lead tin fluoride Pb₂SnF₆ [#27] by r2SCAN => optical permittivity ε_opt 3.42
potassium technetium oxide KTcO₃ [#221] by PBEsol => current spin polarisation (positive for majority spin) 0.0 %
silver sulfide AgS₂ [#205] by PBEsol => net magnetization 0.00 μ_B/atom
Mg-Hg compound Mg₆Hg₅ [#72] by r²SCAN, for the best-conducting or the mean polarisation => lowest plasmon excitation energy (polarization-averaged or polarized along the best-conducting direction) 9.69 eV